At the r²SCAN level, rhombohedral barium chromate(V) [R-3m] (remark: doubtful: the cell's symmetry or starting geometry may have kept it from a lower structure) shows a density of states within about 0.4 eV of the Fermi level of 0.398 states/eV per atom, a spin polarisation near the Fermi level of 100 % and a largest spin moment on one atom of 0.786 μB. At the EV93 level, Nb3SnC [Cmcm] (+3% biaxial strain in the (100) plane) shows a computed band gap of 0.00 eV. At the r2SCAN0 level, C9H8BrNO [P-1] (at 6 GPa) shows a computed band gap of 4.71 eV. According to PBEsol, tetragonal Zr5Mn4Ru [P4/mmm] (at the lattice parameters of Nb5Mn4Ru) (remark: doubtful) has a net magnetic moment of 0.14 μB/atom. At the r²SCAN level, rhombohedral Sc3C [R-3c] shows a density of 3.166 g/cm³, a mean distance to the nearest neighbour of 2.310 Å, a lattice constant a of 5.721 Å, a lattice constant c of 16.30 Å and a mean distance from the C site to its 6 nearest neighbours of 2.310 Å. According to HSE06, hexagonal InAl11O17 [P6_3/mmc] (biaxially strained by +2% in the (10-10) plane, cell otherwise fixed) has a computed band gap of 4.78 eV. At the WC level, tetragonal RhCuAl3 [I4mm] shows a density of states within about 0.2 eV of the Fermi level of 0.388 states/eV per atom. At the rVV10 level, monoclinic Sn2SbTe2Se [Pm] (remark: without LO-TO splitting) shows a highest zone-center phonon frequency of 182 cm-1. At the r2SCAN+D4 level, C3H3ClN2O3 [P21/m] shows a hole mass (harmonic mean over directions) of 3.528 m_e. According to r²SCAN, tetragonal CoNiAl2 [P4/mmm] has a volume of 11.5 Å³/atom. According to PBEsol, orthorhombic lanthanum tantalate [Cmc2_1] (uniaxially strained by +1.5% along [100]) (remark: doubtful) has a hole mass (harmonic mean over directions) of 2.335 m_e. According to vdW-DF3-opt2, C6Al2Cl10N2S4 [P-1] (remark: doubtful: it includes the strain energy of another functional's geometry) has a formation energy of -0.62 eV/atom.